{"compound": "Pb2SeS", "system": "sheet", "method": "HSEsol", "E_vac − E_VBM [eV]": 4.67}
{"compound": "GeSb2SeTe3", "system": "sheet", "method": "PBEsol", "remark": "doubtful", "E_vac − E_VBM [eV]": 5.69}
{"compound": "MoW3Se6Te2", "system": "sheet, +1% uniaxial strain in its plane, at right angles to a shortest lattice vector", "method": "PBEsol", "remark": "doubtful", "E_vac − E_VBM [eV]": 4.84}
{"compound": "InGaS2", "system": "sheet, on the lattice of InGaSe2", "method": "HSEsol", "E_vac − E_VBM [eV]": 6.66}
{"compound": "Tl4O3", "system": "sheet, -2% biaxial strain in its plane", "method": "vdW-DF-cx", "E_vac − E_VBM [eV]": 4.29}
{"compound": "InSe", "system": "two-dimensional (2D) nanosheet, +4.8% biaxial strain in its plane", "method": "vdW-DF-C09", "E_vac − E_VBM [eV]": 5.81}
{"compound": "Bi2Se3", "system": "two-dimensional (2D) nanosheet", "method": "revPBE+D3(BJ)", "E_vac − E_VBM [eV]": 5.50}
{"compound": "BSb", "system": "two-dimensional (2D) nanosheet", "method": "RPBE", "E_vac − E_VBM [eV]": 4.39}
{"compound": "HfS3", "system": "two-dimensional (2D) nanosheet", "method": "HSE06", "E_vac − E_VBM [eV]": 6.49}
{"compound": "NiPS3", "system": "two-dimensional (2D) nanosheet", "method": "PBE", "remark": "not the ground state", "E_vac − E_VBM [eV]": 5.26}
{"compound": "GeSe", "system": "two-dimensional (2D) nanosheet, -1.5% biaxial strain in its plane", "method": "HSEsol", "E_vac − E_VBM [eV]": 4.22}
{"compound": "SnGeSeTe", "system": "two-dimensional (2D) nanosheet", "method": "rev-vdW-DF2", "remark": "doubtful", "E_vac − E_VBM [eV]": 4.05}
{"compound": "SnCdSe2", "system": "two-dimensional (2D) nanosheet, +3% uniaxial strain along a shortest lattice vector", "method": "HSE06@PBE", "remark": "doubtful", "E_vac − E_VBM [eV]": 5.84}
{"compound": "HfZrS2Se2", "system": "two-dimensional (2D) nanosheet, +2% biaxial strain in its plane", "method": "optB88-vdW", "remark": "doubtful", "E_vac − E_VBM [eV]": 6.28}
{"compound": "SnS2", "system": "two-dimensional (2D) nanosheet, +4% biaxial strain in its plane", "method": "PBE+D3", "E_vac − E_VBM [eV]": 6.99}
{"compound": "CuF2", "system": "sheet, +2.4% biaxial strain in its plane", "method": "rSCAN", "E_vac − E_VBM [eV]": 8.05}
{"compound": "GaTe", "system": "two-dimensional (2D) nanosheet, +2% uniaxial strain in its plane, at right angles to a shortest lattice vector", "method": "PBEsol", "E_vac − E_VBM [eV]": 5.10}
{"compound": "SrBiS2F", "system": "two-dimensional (2D) nanosheet", "method": "LDA", "E_vac − E_VBM [eV]": 5.36}
{"compound": "GeSSe", "system": "sheet, on the lattice of SnSSe", "method": "PBE+SOC", "E_vac − E_VBM [eV]": 6.22}
{"compound": "ZnLu2S4", "system": "two-dimensional (2D) nanosheet", "method": "PW91", "remark": "doubtful: the smearing may have much effect on the result", "E_vac − E_VBM [eV]": 6.39}
{"compound": "As2SeS2", "system": "two-dimensional (2D) nanosheet, -2% biaxial strain in its plane", "method": "PBE", "E_vac − E_VBM [eV]": 5.56}
{"compound": "ZrTiSnSe6", "system": "sheet, -1.2% biaxial strain in its plane", "method": "r2SCAN", "E_vac − E_VBM [eV]": 5.90}
{"compound": "SnBiSbSe4", "system": "two-dimensional (2D) nanosheet", "method": "LDA", "E_vac − E_VBM [eV]": 5.78}
{"compound": "BiAsTa2O4S4", "system": "two-dimensional (2D) nanosheet, on the lattice of BiPTa2O4S4", "method": "PBEsol", "remark": "doubtful", "E_vac − E_VBM [eV]": 6.22}
{"compound": "BiSbSe3", "system": "two-dimensional (2D) nanosheet", "method": "HSE06", "E_vac − E_VBM [eV]": 5.87}
{"compound": "WTe2", "system": "two-dimensional (2D) nanosheet, -0.8% uniaxial strain in its plane, at right angles to a shortest lattice vector", "method": "PBE", "E_vac − E_VBM [eV]": 4.69}
{"compound": "PtSe2", "system": "two-dimensional (2D) nanosheet, +4% uniaxial strain in its plane, at right angles to a shortest lattice vector", "method": "PBEsol", "E_vac − E_VBM [eV]": 5.62}
{"compound": "AlB3N2P2", "system": "two-dimensional (2D) nanosheet, +1.5% biaxial strain in its plane", "method": "PBEsol", "remark": "doubtful", "E_vac − E_VBM [eV]": 5.51}
{"compound": "Al4TeSeS2", "system": "two-dimensional (2D) nanosheet", "method": "LDA", "remark": "doubtful", "E_vac − E_VBM [eV]": 5.45}
{"compound": "WSSe", "system": "two-dimensional (2D) nanosheet, +1.5% uniaxial strain along a shortest lattice vector", "method": "WC", "remark": "doubtful", "E_vac − E_VBM [eV]": 5.07}
{"compound": "PbO", "system": "sheet, +0.5% biaxial strain in its plane", "method": "PBEsol", "E_vac − E_VBM [eV]": 4.84}
{"compound": "CdBr2", "system": "two-dimensional (2D) nanosheet", "method": "PBE0@PBE", "E_vac − E_VBM [eV]": 8.40}